When crystalline Zr3TiN4 on amorphous Al2O3 is calculated with r²SCAN (remark: a learned potential made the glass), the work function of the parted electrode is 2.354 eV and the unrelaxed work of separation is 1.628 J/m².
We ran r²SCAN+rVV10 on the hexagonal LaCu2 (0001)/β-Zr2N2S (0001) interface and found that its shortest distance across is 2.40 Å and its interface dipole is -1.21 eV.
We ran r²SCAN+rVV10 with HSE06 band edges on the tetragonal Ga2AsP (001) [zincblende (100)]/monoclinic AlNbO4 (001) heterojunction and found that its valence offset (film less substrate) is 4.10 eV and its conduction offset (film less substrate) is 0.74 eV.
When the orthorhombic GeS (001)/cubic K2O (110) heterojunction is calculated with r²SCAN+rVV10 with HSE06 band edges, the valence offset (film less substrate) is 0.24 eV and the conduction offset (film less substrate) is -1.28 eV.
We ran r²SCAN on the Hf5Si3/Si (111) contact, with Zn segregation and found that its interface energy is 1.08 J/m².
We ran r²SCAN with hybrid band edges on amorphous InPO4 on GaN (remark: a learned potential made the glass) and found that its hole barrier is 1.969 eV.
When a cubic ZrRh3 (110) contact to tetragonal AlGaAs2 (100) [zincblende (110)] is calculated with r²SCAN+rVV10 with HSE06 band edges (remark: this method failed a lab check: a barrier's change between two metals on one substrate), the electron barrier is 0.93 eV and the hole barrier is 0.82 eV.
In the lab, GaN (wurtzite, P63mc) shows an electronic permittivity of 5.35 (high-frequency). We ran r²SCAN on GaN (P63mc) (remark: a coarse k-mesh leaves it low) and found that its electronic permittivity is 5.4.
When the pyrochlore Lu2Sn2O7 (110)/orthorhombic perovskite GdGaO3 (100) interface is calculated with r²SCAN+rVV10, the work of separation is 1.32 J/m², the shortest distance across is 2.01 Å and the interface dipole is -0.16 eV.
When the tetragonal Sr4As2O (110)/cubic ScPtSb (110) heterojunction is calculated with r²SCAN+rVV10 with HSE06 band edges, the valence offset (film less substrate) is -1.08 eV and the conduction offset (film less substrate) is -0.10 eV.
When a bilayer with Sb2Te3 on top of ZrNCl is calculated with r²SCAN+rVV10, the binding energy is 12.61 meV/Å², the spacing is 3.554 Å and the interface dipole is 0.054 eV.
When a cubic ScSe (100) contact to defect chalcopyrite ZnAl2Te4 (100) is calculated with r²SCAN+rVV10 with HSE06 band edges (remark: this method failed a lab check: a barrier's change between two metals on one substrate), the electron barrier is 0.81 eV and the hole barrier is 1.38 eV.